Simulation summary

compound & space group & method & ΔE$_f$ [eV atom⁻¹] \\
\hline
RhO$_2$H & P2$_1$2$_1$2$_1$ & r2SCAN & -1.03 \\
Sr$_2$NiTaO$_6$ & R-3 & r2SCAN & -2.75 \\
PbThO$_3$ & Pm-3m & r2SCAN & -2.53 \\
CsTlTiO$_4$ & I-4 & PBE & -1.87 \\
ordered SrTe$_{0.2}$S$_{0.8}$ & I4/mmm & r2SCAN & -2.32 \\
beta-NaFeO2-type LiGaS$_2$ & - & r2SCAN+D4 & -1.20 \\
SiNBr & Iba2 & r2SCAN & -1.12 \\
Ni$_6$SbN$_2$ & P-31m & r2SCAN+rVV10 & 0.19 \\
Na$_2$BaSnS$_4$ & I-42m & r2SCAN+rVV10 & -1.41 \\
LaMn$_2$Al$_2$ & I4/mmm & r2SCAN & -0.29 \\
HgCdTe2 & P-4m2 & PBE & -0.32 \\
Mn7O8(AsO4) & F-43m & r2SCAN & -1.89 \\